Calculated properties

Calculations on Y$_2$SnF$_8$ (space group C2/m, no. 12) with r2SCAN shifted to the HSE06 gap yield a direct absorption edge (α = 1 μm⁻¹) of 5.40 eV, a calculated absorption onset relative to the band gap of 0.26 eV, a direct absorption edge (α = 10 μm⁻¹) of 5.43 eV, a coefficient of direct absorption for 589 nm light of 0.00 per μm and a theoretical maximum power conversion efficiency of a 0.5 μm thick solar cell from direct absorption of 0.0 %. Calculations on C15H15F3N2O2S (space group P-1) with r2SCAN+rVV10 yield an electron band mass of 5.30 m_e. Calculations on K$_3$Ni$_2$Cl$_7$ (space group I4/mmm, no. 139) with HSE06 yield a calculated E$_g$ (direct) of 3.89 eV. Calculations on LiSrPuCl$_6$ (space group P$\bar{3}$1c, no. 163) with HSE06 yield a calculated electronic band gap of 3.66 eV.